DFT results

[DFT-HSE06] W3Ru [Pm-3n]: density of states within about 0.2 eV of the Fermi energy = 0.787 states/eV per atom